Computed values

With a mean-field microkinetic model on r2SCAN+rVV10//rev-vdW-DF2 (worse than guessing on published processes), we obtain for thermal ALD of Ni2Al3 on Al-terminated Ni2Al3(10-11) from Ni(tmeda)Cl2, then Al(CH3)3, then H2 (doses: 10 Pa for 2 s then 100 Pa for 10 s then 100 Pa for 10 s, with 5 s purges, tmeda: tetramethylethylenediamine) (remark: this model missed its lab check; the precursor already loosens a ligand as it lands; the model has no sink for the precursor's carbon, so any that stays limits growth; the precursor may be bound too weakly, as this method favours another spin; no growth of Ni2Al3, with solid C favoured; that may be false, as this functional puts deposition too far uphill; not yet steady; a gap in growth may be false, as a full layer can jam in the model) a net Al GPC at 200 °C of 0.0052 atoms/nm² and a net Ni GPC at 200 °C of 0.00 atoms/nm².

With a mean-field microkinetic model on rev-vdW-DF2 (worse than guessing on published processes), we obtain for thermal atomic layer deposition of NiAl on the Al/Ni-terminated NiAl(110) surface using alternating bis(ethylcyclopentadienyl)nickel and Al(CH$_3$)$_3$ pulses, nickel precursor first (doses: 10 Pa for 2 s then 100 Pa for 10 s, with 5 s purges) (remark: this model missed its lab check; growth from the precursor alone may be false; the model has no sink for the precursor's carbon, so any that stays limits growth; no growth of NiAl, with solid C favoured; that may be false, as this functional puts deposition too far uphill) a net Al GPC at 300 °C of 0.016 atoms/nm² and a net Ni GPC at 300 °C of 0.00 atoms/nm².

With a mean-field microkinetic model on rev-vdW-DF2 (worse than guessing on published processes), we obtain for thermal ALD of Al3Ti on Al-terminated Al3Ti(110) from Ti(CH3)2Cp2, then AlH(CH3)2 (doses: 10 Pa for 2 s then 100 Pa for 10 s, with 5 s purges) (remark: this model missed its lab check; the model has no sink for the precursor's carbon, so any that stays limits growth; the cycles deposit an excess of the co-reactant's metal, with solid C favoured; the co-reactant alone keeps depositing its own metal) a net Al GPC at 200 °C of 7400 atoms/nm².

Calculations on thermal ALD of RhAl on Al/Rh-terminated RhAl(110) from [RhCl(PF3)2]2, then AlH3(N(CH3)3) (doses: 10 Pa for 2 s then 100 Pa for 10 s, with 5 s purges) with a mean-field microkinetic model on optB88-vdW//rev-vdW-DF2 (worse than guessing on published processes) (remark: this model missed its lab check; growth from the precursor alone may be false; unlimited, CVD-like growth from an endless supply of gas, off the film's composition, with solid C favoured; the amount may depend on the film's assumed reach; the co-reactant alone keeps depositing its own metal; not yet steady) yield a net Al GPC at 200 °C of 48000 atoms/nm² and a net Rh GPC at 200 °C of 34 atoms/nm².